DFT results

formula	theory	remark	ΔE_c (In0.5625Ga0.4375P relative to Ge) [eV]
Ge/In0.5625Ga0.4375P on Ge(110)	HSE06 + spin-orbit coupling	this method failed a lab check: barrier for electrons	0.178